Simulation summary

[r2SCAN+rVV10] TlMoOI4 (C2), ultrathin sheet, 3 monolayers (remark: not the ground state): highest spin moment of any atom = 0.477 μB